Task: estimate the PBEsol + non-self-consistent spin-orbit coupling on rescaled r2SCAN geometries result for a freestanding 2.28 nm (001) film of TaP [#109] (16 atomic layers thick, inequivalent surfaces, Ta termination on top, T = 300 K, current ∥ the more conductive in-plane ⟨100⟩ axis) (remark: not checked against measurements; functionals differ widely on its moments).
Answer: ballistic conductance per width 10.8 G₀/nm, ballistic conductance per cross-sectional area 0.368 ×10¹⁵ S/m², ratio to the bulk's ballistic conductance per area 10.3 and ratio to the bulk's conductivity (at the same constant relaxation time) 8.84

Task: estimate the RPBE on rescaled r2SCAN geometries result for a free-standing 0.76 nm thick (100) film of Rh [Fm-3m] (4 atomic layers, with 6.9 N atoms/nm² adsorbed in an ordered layer on the top face, 300 K, current along [001]) (remark: not checked against measurements).
Answer: ballistic conductance per width 13.4 G₀/nm, ballistic conductance per cross-sectional area 1.35 ×10¹⁵ S/m², ratio to the bulk's ballistic conductance per area 0.578 and ratio to the bulk's conductivity (at the same constant relaxation time) 0.337

Task: estimate the PBEsol + non-self-consistent spin-orbit coupling on rescaled r2SCAN geometries result for a freestanding 1.72 nm (110) film of PtAl [#198] (30-atomic-layer slab, Al-terminated on both sides, unrelaxed spacing of 0.65 Å to the subsurface Al/Pt layer, T = 300 K, transport along [1-10]) (remark: not checked against measurements).
Answer: ballistic conductance per width 7.53 G₀/nm, ballistic conductance per cross-sectional area 0.339 ×10¹⁵ S/m², ratio to the bulk's ballistic conductance per area 1.70 and ratio to the bulk's conductivity (at the same constant relaxation time) 1.36

Task: estimate the PBEsol on rescaled r2SCAN geometries result for a freestanding 2.31 nm (100) film of Ir [#225] (number of atomic layers: 12, T: 300 K, transport axis: [001]) (remark: not checked against measurements).
Answer: ballistic conductance per width (Fermi level shifted by -0.2 eV) 48.5 G₀/nm, ballistic conductance per width (Fermi level shifted by -0.1 eV) 48.5 G₀/nm, ballistic conductance per width (Fermi level shifted by +0.1 eV) 51.9 G₀/nm and ballistic conductance per width (Fermi level shifted by +0.2 eV) 52.3 G₀/nm